Calculated properties

We ran r2SCAN Berry phase and orbital centroids on hBN with C on B(0,0) B(1,2) N(1,1) N(1,2) and found that its Stark dipole moment is 17.8 D.